Simulation summary

1. monoclinic Ni3PdSi4 (Pm, No. 6), +0.75% (001) biaxial strain: PET-OMat-S (machine-learned potential) strain energy 1.019 meV/atom, ⟨σ∥⟩ (tension positive) 1.632 GPa
2. h-BN (P63/mmc), -1% uniaxial strain along [11-20]: rev-vdW-DF2 strain energy 2.443 meV/atom, longitudinal stress in uniaxial tension (+) or compression (−) -8.573 GPa